{"compound": "Mg8Rh4B", "space_group": "Fd-3m", "method": "DFT-r2SCAN", "highest phonon frequency [cm-1]": 556, "mean phonon frequency [cm-1]": 212, "Debye temperature of the mean phonon frequency [K]": 407, "widest phonon gap [cm-1]": 231, "zero point energy [meV/atom]": 39.4, "isochoric specific heat at 298 K [J/(g K)]": 0.473}
{"compound": "Ba2NiIrO6", "space_group": "Fm-3m", "method": "r2SCAN+U", "highest phonon frequency [cm-1]": 730, "mean phonon frequency [cm-1]": 299, "Debye temperature of the mean phonon frequency [K]": 573, "widest phonon gap [cm-1]": 109, "zero point energy [meV/atom]": 55.6, "isochoric specific heat at 298 K [J/(g K)]": 0.329}
{"compound": "Sc2Se3", "space_group": "C2/c", "method": "DFT-r2SCAN", "highest phonon frequency [cm-1]": 314, "mean phonon frequency [cm-1]": 161, "Debye temperature of the mean phonon frequency [K]": 309, "widest phonon gap [cm-1]": 0, "zero point energy [meV/atom]": 30.0, "isochoric specific heat at 298 K [J/(g K)]": 0.360}
{"compound": "HoCrTeO6", "space_group": "P-31c", "method": "r2SCAN+U", "highest phonon frequency [cm-1]": 747, "mean phonon frequency [cm-1]": 396, "Debye temperature of the mean phonon frequency [K]": 760, "widest phonon gap [cm-1]": 65, "zero point energy [meV/atom]": 73.7, "isochoric specific heat at 298 K [J/(g K)]": 0.370}